Calculated properties

Compound & Symmetry & System & Functional & Remark & Result \\
\hline
PtPdSe2S2 & No. 7 & 2D form, 2 layers & DFT (LDA) & - & calculated Eg (direct) 0.891 eV \\
Pb6S3Se2Te & C2/m & (100) surface, 6.4 Å film & DFT (PBE) & doubtful: it includes the strain energy of another functional's geometry & specific surface energy 0.47 J/m^2 \\